{"formula": "free-standing wz-GaN(10-10) (bulk space group P6_3mc, thickness of 5 cation layers)", "case": "bare surfaces", "xc": "r²SCAN+rVV10", "remark": "not checked against measurements", "effective co-ordination number of cation layer 1, counting inwards from each face and averaging the two": 3.4, "effective co-ordination number of cation layer 2, counting inwards from each face and averaging the two": 4.0, "effective co-ordination number of cation layer 3, counting inwards from each face and averaging the two": 4.0}
{"formula": "Cu(111) slab, initially bare, with Cl surface coverage of 9.1 atoms per square nanometre", "case": "reaction 1/2 Cl2(g) → Cl(surface), A = 0.66 nm² per surface cell", "xc": "RPBE//r²SCAN+rVV10", "remark": "r2SCAN+rVV10 missed its lab check", "integral reaction energy at this coverage, averaged from zero coverage [eV]": -1.05, "average reaction energy from 6.1 per nm² to this coverage [eV]": -0.16}
{"formula": "amorphous multicomponent oxide with In, Ga and Zn cations in a mole ratio of 1:1:4", "case": "In atom (bonded to 5 O; 3.78 Å from the defect) at an O vacancy (charge 0; the missing O was bonded to 1 In, 1 Ga and 1 Zn; nearest metals In at 1.9 Å, Zn at 2.0 Å, Ga at 2.0 Å, Zn at 3.2 Å and Zn at 3.3 Å)", "xc": "r²SCAN", "remark": "not checked against measurements; a learned potential made the glass; it may ionize in a larger cell; with the core hole its sign may differ", "initial-state In 1s binding energy relative to the average for indium in the defect-free film [eV]": 0.44, "ΔEB(In 1s, initial state) with respect to the same site in the defect-free cell [eV]": 0.27}
{"formula": "gas-phase reaction Ir(C5Me5)(cod) + NH3 → Ir(NH2)(cod) + C5Me5H", "case": "cod: 1,5-cyclooctadiene", "xc": "r²SCAN-D4//PBE0-D3(BJ)", "remark": "not checked against measurements; a species has a lower, rearranged form", "heat of reaction at 298 K (ΔH, negative if exothermic) [kJ mol⁻¹]": 221.4}
{"formula": "alpha-Al2O3", "sg": "R-3c", "case": "vacancy of O next to a vacancy of O, charge -1, spin 1/2, about Ci symmetry, nucleus: O with 4 Al at 1.84 to 1.97 Å, 3.04 Å from the atom with the most spin, mean of 2 alike", "xc": "PBEsol on HSE06 geometries", "¹⁷O hyperfine coupling (Axx + Ayy + Azz)/3 [MHz]": -23.5, "A_dip(¹⁷O) (A∥ = A_iso + 2A_dip) [MHz]": -1.49, "¹⁷O nuclear quadrupole coupling e²Qq/h [MHz]": 1.97, "site spin magnetisation (Voronoi-cell integration) [electrons]": 0.014}
{"formula": "a Si dangling bond (backed by two Si and one O) near the interface of La-doped HfO2/SiO2 on Si(001)", "case": "0.5 Å into the Si from interface 1, the upper (001) face of Si against SiO2", "xc": "TASK", "remark": "one site in one model; shallow levels aren't counted", "ground-state charge state in the p-type limit (EF at the Si VBM) [e]": 0.00, "equilibrium defect charge for the Fermi level at EC of Si [e]": -1}
{"formula": "amorphous SiO2 with 4.1 OH/nm²", "case": "reaction O-H* + HfCl4 → O-HfCl3* + HCl at a full inhibitor layer of CF3COOH (bound by CF3COOH + OH* → C2O2F3* + H2O; 3.4 per nm²), less one molecule per cell,, slab cell with a surface area of 1.45 nm²", "xc": "r²SCAN+rVV10", "remark": "one patch of a glass that a learned potential made; the slab has a lower form", "partial charge of the reacting O atom at the transition state from Bader analysis [e]": -1.51, "partial charge of the reacting H atom at the transition state from Bader analysis [e]": 0.47, "partial charge of the reacting Hf atom at the transition state from Bader analysis [e]": 2.54, "partial charge of the reacting Cl atom at the transition state from Bader analysis [e]": -0.48}
{"formula": "sphalerite-type GaN with Mg and Hf occupying 25% and 25% of the cation sublattice, respectively", "case": "stress-free, Ga24Mg12Hf12N48 SQS supercell, one configuration", "xc": "LDA", "remark": "not checked against measurements", "ΔE vs. wurtzite (B4) [meV per formula unit]": 52.9}
{"formula": "Si-terminated hexagonal MoSi2(10-11) with adsorbed MoO(OH)", "xc": "rev-vdW-DF2", "net QTAIM charge on the adsorbate [e]": -1.46, "change in work function due to adsorption of one adsorbate per 1.07 nm² [eV]": -0.42, "highest harmonic vibrational frequency of the adsorbate [1/cm]": 3478}
{"formula": "the gas-phase ion-pair formation e⁻ + AlMe2(nPr) → AlMe2⁺ + nPr⁻ + e⁻", "xc": "CCSD(T)//ωB97X-D3(BJ)", "remark": "not checked against measurements", "thermochemical onset at 0 K [eV]": 9.54}
{"formula": "Ir(111) slab, initially bare, with Br surface coverage of 5.2 atoms per square nanometre", "case": "reaction 1/2 Br2(g) → Br(surface), A = 0.76 nm² per surface cell", "xc": "RPBE//r²SCAN+rVV10", "remark": "r2SCAN+rVV10 missed its lab check", "integral reaction energy at this coverage, averaged from zero coverage [eV]": -1.12, "average reaction energy from 3.9 per nm² to this coverage [eV]": -1.03}
{"formula": "wurtzite BeO", "sg": "P63mc", "case": "vacancy on Be's site, charge -2, no free-carrier scattering, 1e20 defects/cm³, 300 K, relaxation-time approximation", "xc": "r²SCAN + T-matrix and Boltzmann transport", "remark": "this method missed its lab check on dopants that give free carriers; the defect's scattering is probably a little low; a lower structure may have been missed; this charge state may not be the stable one", "50% accumulation frequency of the lattice thermal conductivity [THz]": 7.1, "MFP below which phonons contribute 50% of the lattice thermal conductivity [nm]": 65}
{"formula": "Hf(NMe2)4 adsorbed on hydroxylated monoclinic HfO2(-111), with 2.3 terminal OH, 2.3 bridging OH and 2.3 H2O per nm²", "case": "non-dissociative adsorption, θ = 0.76 nm⁻²", "xc": "RPA@PBEsol//r²SCAN+rVV10", "remark": "not checked against measurements; at best metastable, as a reacted form is lower in r2SCAN+rVV10; a bond of the surface opens", "electronic adsorption energy ΔE_ads, exothermic negative [eV]": -1.28}
{"formula": "amorphous multicomponent oxide with In, Ga and Zn cations in a mole ratio of 3:1:1", "case": "O atom (neighbours Ga at 1.83 Å (which has 4 O), Zn at 2.05 Å (4 O), In at 2.15 Å (6 O); H at 2.27 Å; 2.27 Å from the defect) at interstitial H (charge 0; as H on metal; nearest metals In at 1.9 Å, Ga at 2.0 Å, Zn at 2.4 Å, In at 3.5 Å and Zn at 3.6 Å)", "xc": "r²SCAN", "remark": "a learned potential made the glass; the structure isn't a minimum in HSE06; this form is never the stable one in HSE06", "A_iso(¹⁷O) [MHz]": -19.0, "¹⁷O hyperfine principal value (smallest in magnitude) [MHz]": -5.7, "principal ¹⁷O hyperfine coupling constant of intermediate magnitude [MHz]": -6.0, "largest-magnitude ¹⁷O A-tensor principal component [MHz]": -45.4}
{"formula": "a free-standing (001) film of 6 cation layers cut from polar orthorhombic (Pca21) ZrO2", "case": "polar axis c, with 1 × (O replaced by 2 Cl) on each face per 27 Å² cell, faces named by its polarization as cut", "xc": "PBEsol on r²SCAN+rVV10 geometries", "remark": "not checked against measurements; the film left that phase as it relaxed, and what it became depends on the search", "surface excess energy per unit area, averaged over the top and bottom surfaces and referenced to the crystal and free HCl and H2O at 0 K [J m-2]": 0.882, "ΔE vs. bulk m-phase (P21/c) and free HCl and H2O at 0 K [meV per cation]": 297.1, "vacuum level step across the film (positive-polarization side minus negative-polarization side) [eV]": -0.01}
{"formula": "As2Se3", "sg": "C2/m", "case": "P incorporated on the As sublattice, 4i Wyckoff site, 3 Se neighbours, mean distance 2.47 Å", "xc": "HSE06", "remark": "this charge state isn't settled", "nearest-neighbor P-Se distance (charge state 0) [Å]": 2.27, "phosphorus displacement from the lattice site in the 0 charge state [Å]": 0.12, "nearest-neighbor P-Se distance (charge state -2) [Å]": 2.27, "phosphorus displacement from the lattice site in the -2 charge state [Å]": 0.71, "nearest-neighbor P-Se distance (charge state -4) [Å]": 2.26, "phosphorus displacement from the lattice site in the -4 charge state [Å]": 0.72}
{"formula": "Si(100)-(2×1), with one Cl on each dimer atom", "case": "etch step (*Si)2CCl2 + HCl(g) → (*Si)CHCl2 + *SiCl (HCl breaking the C-Si back bond; once the site has reacted with 1 Cl2; C in place of the reacting Si atom), 1.18 nm² cell", "xc": "HSE06-D3(BJ)//r²SCAN+rVV10 with a CCSD(T) cluster correction", "remark": "r2SCAN+rVV10 missed its lab check on barriers; a lower path may exist; includes the strain of a crowded layer", "Ea (from the adsorbed state) [eV]": 2.53, "saddle-point energy relative to the separated-reactant asymptote [eV]": 2.38, "energy barrier for the reverse reaction [eV]": 2.96, "effective barrier (largest energy rise from an earlier to a later state along the pathway) [eV]": 2.53}
{"formula": "Rh(111) with 1.0 O per nm² on its terrace", "case": "etch step *Rh + *O → RhO(g) (the Rh is an adatom, and takes O from the terrace), 0.99 nm² cell", "xc": "rev-vdW-DF2//r²SCAN+rVV10", "remark": "not checked against measurements; its electronic state is in doubt; r2SCAN+rVV10's magnetism here may be an artefact; the open-shell product is less sure", "ΔE_rxn including desorption of the products [eV]": 4.43, "E_des of the gaseous product [eV]": 4.22}
{"formula": "BN", "sg": "F-43m", "case": "P on B's site, charge +1, 1 unpaired electron, no free-carrier scattering, 1e20 defects/cm³", "xc": "r²SCAN + T-matrix and Boltzmann transport", "remark": "this method missed its lab check on dopants that give free carriers; the defect's scattering is probably a little low; leaves out scattering by the defect's spin or reorientation", "lattice thermal conductivity at 300 K with defect scattering from force-constant changes only [W/m-K]": 585}
{"formula": "HF(a) → F(a) + H(a) on the Mo(110) surface predosed with carbon to a coverage of 11.6 atoms/nm²", "case": "lateral cell area: 1.12 nm²", "xc": "optB88-vdW//rev-vdW-DF2", "remark": "the same calculation in rev-vdW-DF2 missed its lab check on clean surfaces' barriers; the surface itself rearranges; the layer rearranges into a lower form than its reference; an adsorbed state may be short-lived; the layer has a lower arrangement that the search missed; counts from the reactant's rearranged layer; the search may have missed a lower arrangement of the layer; may include a further rebuilding of the surface", "forward barrier Ea,fwd, referenced to the adsorbed reactant [eV]": 0.45}
{"formula": "(100)-oriented Rh2Si surface", "sg": "Pnma", "case": "outer planes as cut: Si/Rh/Rh/Rh at depths of 0.0/0.3/1.1/1.3 Å, axes: 5.5 × 3.9 × 7.4 Å", "xc": "r²SCAN+rVV10//rev-vdW-DF2", "remark": "not checked against measurements", "workfunction [eV]": 4.8}
{"formula": "amorphous multicomponent oxide with In, Ga and Zn cations in a mole ratio of 2:1:2", "case": "O atom (bonded to 2 In, 1 Ga and 1 Zn; to 3 In and 1 Zn without the defect; 2.96 Å from the defect) at interstitial H (charge -1; as a hydroxyl; nearest metals Zn at 2.4 Å, Ga at 2.5 Å, Ga at 2.6 Å, In at 2.8 Å and Ga at 2.8 Å)", "xc": "LAK on r²SCAN geometries", "remark": "such values missed their lab check; a learned potential made the glass; the structure isn't a minimum in HSE06; it may ionize in a larger cell; metals trap two of the electrons, and in HSE06 such forms are almost never as stable as charge +1; includes a lasting rearrangement of the glass", "¹⁷O quadrupole coupling constant (C_Q) [MHz]": 2.28}
{"formula": "low-k organosilicate glass (SiCOH) with a 1:1 CH3:Si ratio (Si22C22O33H66 supercell)", "case": "reaction Si-O + H2O → Si-OH + H-O of one molecule with one Si-O bond, lowest identified by screening such bonds", "xc": "PBE0-D3(BJ) on r²SCAN+rVV10 geometries", "remark": "barely checked against measurements; the glass is a bond-switching model; probably about 0.2 eV too low, to judge by coupled cluster on molecules", "reaction barrier measured from the free molecule and the empty glass [eV]": 1.12}
{"formula": "gas-phase dissociative electron attachment e⁻ + SeH(NEtMe) → SeH⁻ + NEtMe", "xc": "ωB97M-V//ωB97X-D3(BJ)", "remark": "not checked against measurements", "thermochemical onset at 0 K [eV]": -0.12}